DFT results

Task: estimate the r²SCAN+rVV10 result for the (001) orthorhombic Ga3Te2S surface (space group Cmcm, no. 63).
Answer: surface energy γ 0.12 J m-2

Q: What does r²SCAN+rVV10 give for the (101) tetragonal RbReO4 surface (space group I4_1/a, no. 88)?
A: The surface energy γ is 0.29 J m-2.

Q: What does r2SCAN give for the (001) surface of TlMg3Zn8Te12 (space group P1)?
A: The surface energy γ is 0.28 J m-2.

Q: What does r²SCAN+rVV10 give for the (010) surface of CdBe2S3 (space group Cmc21)?
A: The surface energy γ is 0.68 J m-2.